r2SCAN predicts that Al4Co5Si (space group P4/mmm) has a shear elastic modulus of 118 GPa and a tensile modulus of 295 GPa. r²SCAN+rVV10 gives Zr2Hg3In3 (space group P4mm) a shear elastic modulus of 46 GPa and a tensile modulus of 119 GPa. r²SCAN+U+rVV10 gives CrSmTeO6 (space group P-31c) a shear elastic modulus of 74 GPa and a tensile modulus of 193 GPa. r²SCAN+D4 gives arsenic monoselenide (space group Pbcn) a shear elastic modulus of 13 GPa and a tensile modulus of 33 GPa. In experiments on AsSe (amorphous), the Young's modulus is 12.96 GPa. r2SCAN gives Ga3AuMg3 (space group C2/m) a shear elastic modulus of 22 GPa and a tensile modulus of 58 GPa. r²SCAN+U gives double perovskite MnMgLa2O6 a shear elastic modulus of 90 GPa and a tensile modulus of 227 GPa. r2SCAN predicts that Ga2Sc4O (space group I4/mmm) has a shear elastic modulus of 60 GPa and a tensile modulus of 149 GPa. r²SCAN+U gives inverse spinel Ga2FeO4 (space group Imma) a shear elastic modulus of 78 GPa and a tensile modulus of 207 GPa. r2SCAN predicts that Zr6Hf2N (space group P-3m1) has a shear elastic modulus of 60 GPa and a tensile modulus of 152 GPa. r2SCAN predicts that Tl2Cu2SnS4 (space group Ibam) has a shear elastic modulus of 13 GPa and a tensile modulus of 34 GPa. r2SCAN gives Al2Pd3 (space group I4/mmm) a shear elastic modulus of 53 GPa and a tensile modulus of 145 GPa. r²SCAN+D4 predicts that HfCl (space group R-3m) has a shear elastic modulus of 17 GPa and a tensile modulus of 45 GPa. r2SCAN predicts that SrBiFeTiO6 (space group R3) has a shear elastic modulus of 59 GPa and a tensile modulus of 151 GPa. r2SCAN gives ReAl31O48 (space group R3) a shear elastic modulus of 147 GPa and a tensile modulus of 370 GPa. r²SCAN+rVV10 predicts that Sr2SnO4 (space group Pbam) has a shear elastic modulus of 59 GPa and a tensile modulus of 151 GPa. r2SCAN gives RhNiNb6 (space group Pm-3) a shear elastic modulus of 87 GPa and a tensile modulus of 228 GPa. r2SCAN gives Pd2Mg10La (space group Fmmm) a shear elastic modulus of 24 GPa and a tensile modulus of 62 GPa. PBEsol gives Na2Ti3O7 (space group P21/m) a shear elastic modulus of 44 GPa and a tensile modulus of 116 GPa. r2SCAN gives SrGd2BeO5 (space group Pna21) a shear elastic modulus of 73 GPa and a tensile modulus of 187 GPa. r²SCAN+U predicts that Sr4Ti5Si4O22 (space group C2/m) has a shear elastic modulus of 64 GPa and a tensile modulus of 166 GPa. r2SCAN gives ReGa20Sc11O48 (space group F222) a shear elastic modulus of 88 GPa and a tensile modulus of 227 GPa. r2SCAN predicts that SrGaSn (space group P63/mmc) has a shear elastic modulus of 30 GPa and a tensile modulus of 73 GPa. r2SCAN gives Cu2Mg2Sr (space group C2/m) a shear elastic modulus of 21 GPa and a tensile modulus of 54 GPa. r²SCAN+U gives yttrium ruthenate (space group Fd-3m) a shear elastic modulus of 101 GPa and a tensile modulus of 260 GPa. r2SCAN gives Nb5TiC5 (space group Cm) a shear elastic modulus of 172 GPa and a tensile modulus of 419 GPa. r²SCAN+rVV10 predicts that Au2CdSiSe2S2 (space group C2) has a shear elastic modulus of 13 GPa and a tensile modulus of 36 GPa. r2SCAN predicts that Cd2Ag3Ba (space group P6/mmm) has a shear elastic modulus of 21 GPa and a tensile modulus of 55 GPa. r2SCAN predicts that HgPdLa (space group P-62m) has a shear elastic modulus of 25 GPa and a tensile modulus of 69 GPa. r²SCAN+rVV10 predicts that ScTe2 (space group Immm) has a shear elastic modulus of 28 GPa and a tensile modulus of 73 GPa. r²SCAN+rVV10 gives SbAs3Se6 (space group P-1) a shear elastic modulus of 13 GPa and a tensile modulus of 33 GPa. r2SCAN predicts that AlMn6Ge (space group C2/m) has a shear elastic modulus of 58 GPa and a tensile modulus of 139 GPa. LDA gives W4Cr5 (space group I4/mmm) a shear elastic modulus of 141 GPa and a tensile modulus of 368 GPa.